DFT results

Within r2SCAN+U, MoO₂ in Fm-3m, no. 225 is found to have a bulk elastic modulus of 289 GPa.
Mn₅Fe₃Si₁₆ in P4/mmm, no. 123 (double counting: fixed, bands: r2scan, kelvin: 600, wavelength: 5000) was studied in r2SCAN+DMFT at 600 K with a fixed double counting, where its calculated paramagnetic-state gap in the dynamical mean-field theory calculation of optical properties equals 0.0 eV, its reflectivity at 5000 nm (DMFT) equals 85 % and its solar-weighted absorptance of a smooth, flat surface from dynamical mean-field theory equals 58 %.
Within isotropic Eliashberg theory in r2SCAN, YNb₅C₆ in C2/m, no. 12 (spin-orbit: if heavy) is found to have a superconducting critical temperature Tc (isotropic Migdal–Eliashberg, r2SCAN, with any spin–orbit coupling correction) of 11.8 K.
Within the Boltzmann equation for a metal (on r2SCAN's electron-phonon coupling, with PBEsol's spin-orbit correction), Hf₃TiRu₄ in Im-3m, no. 229 (spin-orbit: if heavy) is found to have an intrinsic (phonon-limited) resistivity ρe-ph at room temperature (r²SCAN plus SOC correction, if any) of 6.41 μΩ cm, a lowest principal value of ρe-ph at room temperature from r2SCAN with any correction for spin-orbit interaction of 6.41 μΩ cm, a ρ_max/ρ_min over directions (r2SCAN, SOC-corrected where applicable) of 1.00, an electron λ_mfp (300 K, r2SCAN, any SOC correction applied) of 39.7 nm, an electron mean free time in the Drude model at room temperature of 44.1 fs and a r2SCAN resistivity of a square wire of width 8 nm at room temperature, including any spin-orbit correction of 36.6 μΩ cm.